Calculated properties

## gaseous Cu(P(CH3)3)Cp, 10 Pa in 100 Pa N<sub>2</sub>
unimolecular rate theory on ωB97M(2)//PBE0-D3(BJ) results
remark: the same calculation in ωB97M-V missed its lab check on main-group rates
log10 of the upper limit to the total single-step unimolecular decomposition rate in s⁻¹ at 100 °C: -16.6
log10 of the upper limit to the total single-step unimolecular decomposition rate in s⁻¹ at 200 °C: -9.4
log10 of the upper limit to the total single-step unimolecular decomposition rate in s⁻¹ at 300 °C: -4.7
log10 of the upper limit to the total single-step unimolecular decomposition rate in s⁻¹ at 400 °C: -1.3
lower bound on decomposition temperature T<sub>dec</sub>, defined by a total one-step unimolecular rate of 0.01 s⁻¹: 375 °C

## gaseous CH2CCHNCH2, 10 Pa in 100 Pa N<sub>2</sub>
unimolecular rate theory on ωB97M(2)//PBE0-D3(BJ) results
remark: the same calculation in ωB97M-V missed its lab check on main-group rates; faster routes may be missing
log10 of the upper limit to the total single-step unimolecular decomposition rate in s⁻¹ at 100 °C: -19.0
log10 of the upper limit to the total single-step unimolecular decomposition rate in s⁻¹ at 200 °C: -11.2
log10 of the upper limit to the total single-step unimolecular decomposition rate in s⁻¹ at 300 °C: -6.4
log10 of the upper limit to the total single-step unimolecular decomposition rate in s⁻¹ at 400 °C: -3.1
lower bound on decomposition temperature T<sub>dec</sub>, defined by a total one-step unimolecular rate of 0.01 s⁻¹: 445 °C